We ran DD-RSH-CAM on a substitutional germanium impurity at the magnesium site (GeMg) in MgZn3Se4 in P-43m, cubic (alloy with an ordered atomic arrangement) and found that its r_min(Ge–Se), charge state q = +2 is 2.38 Å, its germanium displacement from the lattice site in the +2 charge state is 0.03 Å, its r_min(Ge–Se), charge state q = 0 is 2.66 Å and its germanium displacement from the lattice site in the 0 charge state is 0.02 Å.

When ZrN in Fm-3m, cubic ((001)[100] shear loading, all other σ_ij = 0) is calculated with PBEsol (remark: the same calculation in r2SCAN missed its lab check), the ideal shear strength τ_max (first peak of true stress vs. strain) is 33.4 GPa.

We ran rev-vdW-DF2//r²SCAN+rVV10 on the ligand transfer F* + AlCl(CH3)2 → Cl* + AlF(CH3)2, which hands Cl to a top Ga atom (originally bonded to 5 F; already with 2 Cl in place of as many F) on (01-12) GaF3 at the fivefold site (2.01 nm² slab cell) (remark: not checked against measurements) and found that its energy of adsorption before the reaction step (negative if bound) is -2.01 eV.

We ran HSE06 on N on O's site with added H near the interface of amorphous Al2O3 on β-Ga2O3(-201) (at a depth of 3.3 Å inside the β-Ga2O3, measured from interface 1) (remark: one site in one model) and found that its total spin magnetization in charge state +2 is 0.00 μ_B.

We ran HISS on a near-interface Ga dangling bond (three N neighbours) with an extra Br, SiO2 on polar-face GaN (interface 1 (SiO2 on Ga-polar GaN(0001)), 0.7 Å into the GaN) (remark: one site in one model; the site was built around H, so may be tight; a lower structure may be missing; the passivant doesn't stay bonded at the defect; the defect moves or rebonds away from this site; not checked against measurements) and found that its passivation reaction energy E_r (products minus reactants) using Br2 molecules as the reference, with the Fermi level halfway between the GaN band edges is -0.52 eV and its defect passivation reaction energy from HBr evolving 1/2 H2, exothermic negative, E_F at midgap of GaN is 0.04 eV.

We ran PBEsol on r²SCAN geometries on interstitial iridium (Ir_i) diffusion in Nb in Im-3m, cubic (remark: not checked against measurements; activation energies built on it missed their lab check) and found that its migration barrier in all three dimensions is 0.07 eV.

When La migration by the vacancy mechanism in CoSi2 in Fm-3m (on Si's site, paired with a vacancy of Si) is calculated with r²SCAN (remark: not checked against measurements; a structure wasn't relaxed in its final electronic state; the host rearranges differently round the pair and the lone vacancy), the binding energy of the solute–vacancy pair (positive values mean binding) is 4.35 eV.

When Fe on Ga's site next to interstitial Li in β-Ga2O3 in C2/m (in its lowest form at each charge) is calculated with HSE06 (remark: the pair may not be bound; the supercell may bias an open shell's anisotropy; not checked against measurements), the lowest principal value of the elastic dipole tensor for q = +2, E_F = E_VBM (positive = expansive) is 0.0 eV, the P_2 (principal elastic dipole components ordered P_1 ≤ P_2 ≤ P_3, positive = expansive), q = +2, E_F = E_VBM is 6.3 eV and the maximum eigenvalue of the elastic dipole tensor P_ij for q = +2 and E_F = E_VBM (positive = expansive) is 9.7 eV.

We ran PBEsol ΔSCF on r²SCAN+rVV10 geometries on a C atom (in a molecule with no bond to the surface; bonded to 2 O and C) of intact adsorbed EtCOOH on β-Si3N4(0001) with 6.0 NH2 and 6.0 NH per nm² (coverage 0.67 per nm²) (remark: not checked against measurements; less sure, as electrons probably drifted into a level that the hole pulls down) and found that its C 1s binding energy shift referenced to gas-phase C2H5COOH (C bonded to 2 O and C) is -2.34 eV.

When the loss of one O atom from adsorbed N2O to the Mo(110) surface, leaving N2* and O*, at a C6H6 precoverage of 1.7 per nm² (slab cell with a surface area of 1.75 nm²) is calculated with harmonic transition-state theory on r²SCAN+rVV10//rev-vdW-DF2 (remark: the same calculation in rev-vdW-DF2 missed its lab check on clean surfaces' barriers; an adsorbed state may be short-lived; it may split as it lands), the log10 of the forward rate constant in s⁻¹ at 200 °C is 12.5, the log10 of the forward rate constant in s⁻¹ at 300 °C is 12.7 and the log10 of the forward rate constant in s⁻¹ at 400 °C is 12.7.

We ran PBEsol on an adsorbed Bi 5-mer on clean rutile-type TiO2(110) (lowest-energy structure found, unreacted with the surface) (remark: the same calculation in r2SCAN+rVV10 missed its lab check; depends on the slab's thickness) and found that its energy per atom to break the cluster up completely into isolated adatoms on the surface is 1.56 eV, its E_(N−1) + E_1 − E_N (adsorbed clusters and isolated adatom) is 1.81 eV, its energy released per atom on forming the adsorbed cluster from free gas-phase atoms (positive if exothermic) is 2.59 eV and its energy cost of dividing into two surface-bound clusters with 3 and 2 atoms is 1.96 eV.

When the magnesium-fluorine pair (Mg_Zn–F_i) in InGaZnO4 in P2/m, monoclinic (ordered cation arrangement, net magnetization 2 μB (q = +1), 1 μB (q = 0), local-minimum rather than ground-state structure for q = 0) is calculated with HSE06 (remark: the same atoms are lower as another defect; the spin is unsure; such energies were too low in their lab check), the vertical emission energy for radiative electron capture at charge state +1 is 1.13 eV and the vertical valence-band-to-defect transition energy, initial charge +1 is 1.89 eV.